First-principles data

[DD-PBE0 on HSE06 geometries] baddeleyite-type hafnia, Sc–W complex (Sc_{Hf}–W_{Hf}), charge 0, spin 1/2, about C1 symmetry, nucleus: Hf with 7 O at 2.04 to 2.29 Å, 3.39 Å from the atom with the most spin: spin density integrated over the atom's Voronoi cell = 0.008 electrons
[r2SCAN on HSE06 geometries] HfSiO4 (hafnium silicate) (I41/amd, tetragonal), P–Y complex (P_{Si}–Y_{Hf}), charge -1, spin 1/2, about C1 symmetry, nucleus: Hf with 8 O at 2.08 to 2.28 Å, 3.45 Å from the atom with the most spin (remark: this charge is never the stable one): spin density integrated over the atom's Voronoi cell = 0.007 electrons
[r2SCAN on HSE06 geometries] 4H-SiC (P63mc), Sc on Si's site next to vanadium (V, which isn't a vacancy) on Si's site, 4H polytype, charge +1, spin 1/2, on the quasi-cubic site of Si and the quasi-cubic site of Si, about C1 symmetry, nucleus: C with 3 Si at 1.86 to 1.88 Å and 1 Sc at 2.17 Å, with the most spin: spin density integrated over the atom's Voronoi cell = 0.509 electrons
[PBEsol on HSE06 geometries] m-zirconium dioxide, Nb–Sr complex (Nb_{Zr}–Sr_{Zr}), charge -2, spin 1/2, about C1 symmetry, nucleus: Nb with 7 O at 1.94 to 2.29 Å, part of the defect and with the most spin: spin density integrated over the atom's Voronoi cell = 0.625 electrons
[r2SCAN on HSE06 geometries] cubic diamond (carbon), Ag at a substitutional site, charge +2, spin 1/2, about C3v symmetry, nucleus: Ag with 12 C at 1.89 to 2.56 Å, part of the defect, 1.89 Å from the atom with the most spin: spin density integrated over the atom's Voronoi cell = 0.134 electrons
[r2SCAN on HSE06 geometries] rock-salt magnesium oxide, Sn dopant on a Mg site, charge +1, spin 1/2, about Oh symmetry, nucleus: Sn with 6 O at 2.18 Å, part of the defect and with the most spin (remark: this charge is never the stable one): spin density integrated over the atom's Voronoi cell = 0.326 electrons
[PBEsol on HSE06 geometries] cassiterite (tin dioxide), Ru dopant on a Sn site, charge +1, spin 3/2, about D2h symmetry, nucleus: Ru with 6 O at 1.95 to 1.98 Å, part of the defect and with the most spin: spin density integrated over the atom's Voronoi cell = 1.891 electrons
[DD-PBE0 on HSE06 geometries] HfZrO4 (HZO) (Pc, monoclinic), La–H complex (La_{Hf}–H_{i}), polar orthorhombic phase, Hf and Zr in alternate (001) planes, charge +1, spin 1/2, about C1 symmetry, nucleus: Hf with 7 O at 2.03 to 2.25 Å, 2.09 Å from the atom with the most spin (remark: a lower, rearranged state exists): spin density integrated over the atom's Voronoi cell = -0.012 electrons
[r2SCAN on HSE06 geometries] β-gallium(III) oxide (C2/m, monoclinic), Be–Si complex (Be_{Ga}–Si_{Ga}), charge +1, spin 1/2, on the Ga site with 4 O at a mean 1.84 Å and the Ga site with 4 O at a mean 1.84 Å, about Cs symmetry, nucleus: Si with 4 O at 1.64 to 1.65 Å, part of the defect, 3.22 Å from the atom with the most spin: spin density integrated over the atom's Voronoi cell = -0.001 electrons
[HSE06] diamond-cubic germanium (Fd-3m, cubic), Sb–vacancy complex (Sb_{Ge}–V_{Ge}), at the measured lattice, charge -1, spin 1, about C3v symmetry, nucleus: Ge with 4 Ge at 2.45 to 2.48 Å, 4.26 Å from the atom with the most spin, mean of 6 alike (remark: the ground state is unsure; probably depends on the cell's size): spin density integrated over the atom's Voronoi cell = 0.036 electrons, s contribution to the site's PAW-sphere spin magnetisation = 0.002 electrons, p-orbital spin population in the atom's PAW sphere = 0.021 electrons, Nd↑ − Nd↓ in the atom's PAW sphere = 0.001 electrons
[PBEsol on HSE06 geometries] c-silicon, Au–Mn complex (Au_{Si}–Mn_{i}), charge 0, spin 2, about Cs symmetry, nucleus: Si with 4 Si at 2.33 to 2.36 Å, 4.83 Å from the atom with the most spin, mean of 2 alike (remark: sensitive to the k-mesh): spin density integrated over the atom's Voronoi cell = 0.034 electrons
[PBEsol on HSE06 geometries] cubic yttria (Ia-3, cubic), Sb dopant on an Y site, charge +1, spin 1/2, on the Y site with 6 O at a mean 2.28 Å, about C3 symmetry, nucleus: Y with 6 O at 2.23 to 2.40 Å, 3.52 Å from the atom with the most spin, mean of 3 alike (remark: this charge is never the stable one): spin density integrated over the atom's Voronoi cell = 0.008 electrons
[r2SCAN on HSE06 geometries] zinc-blende indium phosphide (F-43m, cubic), Fe dopant on an In site, charge -1, spin 2, about D2d symmetry, nucleus: Fe with 4 P at 2.43 Å, part of the defect and with the most spin: spin density integrated over the atom's Voronoi cell = 3.509 electrons
[r2SCAN on HSE06 geometries] ZrSiO4 (I41/amd), La on Zr's site next to N on O's site, charge 0, spin 1, about Cs symmetry, nucleus: O with 1 Si at 1.60 Å and 2 Zr at 2.14 to 2.27 Å, 2.69 Å from the atom with the most spin, mean of 2 alike (remark: the ground state is unsure): spin density integrated over the atom's Voronoi cell = 0.040 electrons
[HSE06] zinc-blende gallium phosphide, Si–vacancy complex (Si_{Ga}–V_{Ga}), charge 0, spin 1, about Cs symmetry, nucleus: P with 4 Ga at 2.36 to 2.39 Å, 3.85 Å from the atom with the most spin, mean of 2 alike: spin density integrated over the atom's Voronoi cell = 0.040 electrons, s contribution to the site's PAW-sphere spin magnetisation = 0.002 electrons, p-orbital spin population in the atom's PAW sphere = 0.024 electrons
[r2SCAN on HSE06 geometries] zinc-blende SiGe, Co interstitial, an ordered alloy, charge +1, spin 1, about Td symmetry, nucleus: Co with 4 Si at 2.45 to 2.46 Å and 6 Ge at 2.80 to 2.81 Å, part of the defect and with the most spin: spin density integrated over the atom's Voronoi cell = 1.709 electrons
[DD-PBE0 on HSE06 geometries] hexagonal La2O3 (P-3m1), Al on La's site next to Y on La's site, charge -1, spin 1/2, about Cs symmetry, nucleus: Y with 7 O at 2.20 to 2.99 Å and 1 Al at 3.19 Å, part of the defect and with the most spin: spin density integrated over the atom's Voronoi cell = 0.108 electrons
[DD-PBE0 on HSE06 geometries] alpha-aluminum oxide, C–Si complex (C_{Al}–Si_{Al}), charge +1, spin 1/2, about C3 symmetry, nucleus: Si with 6 O at 1.77 to 1.87 Å, part of the defect, 3.58 Å from the atom with the most spin: spin density integrated over the atom's Voronoi cell = 0.000 electrons
[HSE06] rutile GeO2 (P42/mnm), Fe on Ge's site, charge +1, spin 3/2, about D2h symmetry, nucleus: Ge with 6 O at 1.87 to 1.97 Å, 3.47 Å from the atom with the most spin, mean of 4 alike: spin density integrated over the atom's Voronoi cell = 0.001 electrons, s contribution to the site's PAW-sphere spin magnetisation = 0.001 electrons, p-orbital spin population in the atom's PAW sphere = 0.001 electrons
[r2SCAN on HSE06 geometries] Si2N2O (disilicon dinitride oxide) (Cmc21, orthorhombic), Bi dopant on a Si site, charge 0, spin 1/2, about C1 symmetry, nucleus: Bi with 1 O at 2.10 Å and 3 N at 2.10 to 2.12 Å, part of the defect, 2.1 Å from the atom with the most spin: spin density integrated over the atom's Voronoi cell = 0.216 electrons
[r2SCAN on HSE06 geometries] quartz (silica) (P3221, trigonal), Bi dopant on a Si site, charge 0, spin 1/2, about C1 symmetry, nucleus: Bi with 4 O at 2.02 to 2.11 Å, part of the defect, 2.11 Å from the atom with the most spin: spin density integrated over the atom's Voronoi cell = 0.223 electrons